First-principles data

gaseous TiCpF3⁻, doublet, anion of: (cyclopentadienyl)trifluorotitanium / ωB97X-D3(BJ) / Hirshfeld charge on the Ti atom: 0.39 e / Hirshfeld charge on the cyclopentadienyl ligand: -0.32 e / least positive Hirshfeld charge on one F atom: -0.38 e / most positive Hirshfeld charge on one F atom: -0.34 e / Hirshfeld spin population on the Ti atom: 0.87 / Hirshfeld spin population on the cyclopentadienyl ligand: 0.05